PbSi7 (#6) by PET-OMat-S (machine-learned potential) => volume per atom 22.5 Å³/atom
MgZn2Te3 (Imm2), +3% biaxial strain in the (001) plane by PBEsol (remark: without LO-TO splitting) => top zone-centre optical mode 245 cm-1
antifluorite Rb2Te (#225) by r²SCAN+rVV10 => volume per atom 51.0 Å³/atom
Sr2SnTiO6 (#123) by PBE => volume per atom 13.1 Å³/atom
In2GaSbAs2 (#156) by PBEsol => wavenumber of the lowest-lying optical phonon at the Brillouin zone centre (negative if imaginary) 37.32 cm-1
RuCo2NiSi8 (#160), uniaxial [11-20] strain of -4.5%, laterally clamped by SevenNet-0 (machine-learned potential) => strain energy 15.70 meV/atom, stress along the uniaxial loading direction (positive for tension) -8.569 GPa
Li2TiO3 (#15), -1.6% equibiaxial strain in (001) by optB88-vdW (remark: doubtful) => harmonic mean of the directional hole effective masses 1.285 m₀
ordered Sn0.125Si0.875 (#38) by PBEsol (remark: doubtful: the gap is so narrow that the bands may be crossed or inverted) => calculated band gap 0.09 eV
Ba3In2O5F2 (I4/mmm) by PET-OMAD-S (machine-learned potential) => wavenumber of the lowest-lying optical phonon at the Brillouin zone centre (negative if imaginary) 38.72 cm-1
cubic CsO4Cl (F-43m), -1% uniaxial strain along [110] by r²SCAN => strain energy 0.235 meV/atom, stress along the uniaxial loading direction (positive for tension) -0.168 GPa
Sr2TiPbO6 (#123) by HSE06 => calculated Eg (direct) 2.004 eV
ordered Bi2S1.5Te1.5, 2D slab, +0.8% equibiaxial in-plane strain by PBEsol => E_vac − E_VBM 5.54 eV
chalcopyrite MgSiAs2 (I-42d) by PBE (remark: without LO-TO splitting) => top zone-centre optical mode 377 cm-1
AlCd2 (I4/mmm), on the lattice of AlAu2 by PBE => DOS within ~0.2 eV of EF 0.375 states/eV per atom
wurtzite AlN by PBEsol => wavenumber of the lowest-lying optical phonon at the Brillouin zone centre (negative if imaginary) 235.7 cm-1, orientationally averaged electronic relative permittivity εr,∞ 4.531, directionally averaged long-wavelength refractive index 2.129, birefringence (ne − no) 0.054 [lab value: electronic permittivity = 4.6, refractive index = 2.15 (at 413.3 nm)]
Ni2CuZn3 (#123), +2% equibiaxial strain in (110) by PET-OMat-S (machine-learned potential) => strain energy 5.246 meV/atom, average in-plane stress (tensile positive) 3.157 GPa